First-principles data

* Sn4Sb2P in R-3m, (10-14) surface: r2SCAN+rVV10 E_surf 0.56 J m-2
* TiNb4C4 in I4/m, (001) surface: r²SCAN E_surf 1.88 J m-2
* Ti6AlSb in Pm-3, (210) surface: r²SCAN E_surf 1.75 J m-2
* ThTi7O16 in P1, (010) surface: r²SCAN E_surf 1.01 J m-2
* Zr4AuIn3 in P4/mmm, (103) surface: r²SCAN E_surf 1.48 J m-2
* TmIr2 in Fd-3m, (211) surface: r²SCAN E_surf 2.25 J m-2
* FeAsS in P21/c, (001) surface, no spin: r²SCAN E_surf 1.21 J m-2
* ordered BeSnAs0.5P1.5 in C2, (110) surface: r²SCAN E_surf 1.01 J m-2
* Mg3WO6 in R-3, (01-12) surface: r²SCAN E_surf 1.18 J m-2
* RbZn4As3 in P4/mmm, (102) surface: r²SCAN E_surf 0.34 J m-2
* ordered GeTe0.5Se0.5 in Pm, (010) surface: r2SCAN+rVV10 E_surf 0.41 J m-2
* ZnIn2GeP4 in I-42m, (211) surface: r²SCAN E_surf 0.81 J m-2
* Li6Nb2O7 in P-1, (212) surface: r²SCAN E_surf 0.86 J m-2
* Sc4Bi2O in I4/mmm, (001) surface: r2SCAN+rVV10 E_surf 0.69 J m-2
* Y16Al15CrO48 in P-1, (11-1) surface: r²SCAN E_surf 1.67 J m-2
* defect chalcopyrite CdIn2Se4 in I-4, (110) surface: r2SCAN+rVV10 (remark: may be polar) E_surf 0.67 J m-2
* Pt2Si3 in P63/mmc, (0001) surface: r²SCAN E_surf 1.29 J m-2
* Th3RuTe2 in C2/m, (001) surface: r²SCAN E_surf 0.80 J m-2
* Y2Pt3Cu in P63/mmc, (0001) surface: r²SCAN E_surf 1.62 J m-2
* Hf2NbC2 in C2/c, (010) surface: r²SCAN E_surf 2.73 J m-2
* KAlTe2 in I4/mcm, (110) surface: r²SCAN (remark: may be polar) E_surf 0.76 J m-2
* ZrPtZn5 in P4/mmm, (113) surface: r²SCAN E_surf 1.53 J m-2
* (CS2)(S12) in R-3m, (0001) surface: r2SCAN+rVV10 E_surf 0.14 J m-2
* Ba2NbO(PO4)2F in P1, (11-1) surface: r²SCAN E_surf 0.50 J m-2
* Ce3Rh4 in R-3, (14-50) surface: r²SCAN E_surf 1.07 J m-2
* Mg7Sc16CrO32 in P-43m, (111) surface: r²SCAN (remark: may be polar) E_surf 1.70 J m-2
* Au3Ga(NO2)4(NO3)16 in P-1, (1-10) surface: r2SCAN+rVV10 E_surf 0.27 J m-2
* Rh2WO6 in P42/mnm, (211) surface: r²SCAN E_surf 1.57 J m-2
* AlGe in Pbca, (102) surface: r²SCAN E_surf 0.90 J m-2
* BaPt3Au2 in P6/mmm, (11-21) surface: r²SCAN E_surf 1.23 J m-2
* Fe4CoAl2 in R-3m, (01-18) surface: r²SCAN E_surf 2.25 J m-2
* Ni2O(PO4) in Pnma, (102) surface: r²SCAN E_surf 1.03 J m-2